We ran a learned potential, on slabs that it relaxed and DFT didn't on V5BaTl3O15 (P-1, #2) and found that its area-weighted surface energy of the Wulff shape (MLIP-relaxed slabs, no DFT relaxation) is 0.40 J/m2, its area fraction of the dominant facet family in the Wulff shape (MLIP-relaxed slabs, no DFT relaxation) is 35 %, its Wulff shape flatness (MLIP-relaxed slabs, no DFT relaxation) is 1.3, its elongation of the Wulff polyhedron based on surface slabs relaxed by a machine-learned force field instead of DFT is 1.54 and its sphericity Ψ of the Wulff construction from slabs optimized with a machine-learned interatomic potential and not with DFT is 0.86.
When Al5Lu3O12 garnet is calculated with DFT-r2SCAN, the heat of formation is -3.56 eV atom⁻¹.